Computed values

| Formula | Symmetry | Case | Functional | Remark | Result |
|---|---|---|---|---|---|
| HgCdSeS | Pmm2 | - | Stillinger-Weber (force field) | - | mean atomic volume 26 A^3/atom |
| tetragonal BiPd$_{4}$Li$_{2}$AsO$_{8}$ | P4mm, no. 99 | - | SevenNet-0 (machine-learned potential) | - | shear sound speed (polycrystalline) 1.743 km/s; Debye temperature (elastic) 246.0 K |
| orthorhombic SnCSi$_{10}$ | C222, no. 21 | - | GGA-PBEsol | - | mean atomic volume 19 A^3/atom |
| InSb$_{3}$Se$_{4}$S$_{2}$ | - | isolated sheet | HSE | doubtful | valence band maximum below the vacuum level 5.5 eV |
| ZnO | F-43m | (110) surface, 8.1 Å film | r²SCAN | - | average nearest-neighbor distance ⟨d$_{NN}$⟩ 1.921 angstrom; vertical distance between the film's topmost and bottommost nuclei 6.452 angstrom; closest atom–atom distance 1.857 angstrom |
| rhombohedral Al$_{2}$Sc$_{2}$YN$_{5}$ | R3m, no. 160 | C$_\text{N}$ center (site 5 of 5), 1/20 substitution | GGA-PBE | - | computed largest spacing between adjacent energy levels near the Fermi level 0.209 eV; computed energy of the lowest unoccupied state relative to the highest occupied state 0.000 eV |
| trigonal ordered Ga$_{0.5}$Al$_{0.5}$As | P3m1, no. 156 | (11$\bar{2}$0) face, 4.0 Å thick film | GGA-PBEsol | - | surface formation energy 0.6 J m-2 |
| GaAlN2 | P3m1 | (11-20) surface, 9.4 Å film | PBE+D3 | doubtful: it includes the strain energy of another functional's geometry | surface formation energy 2.3 J m-2 |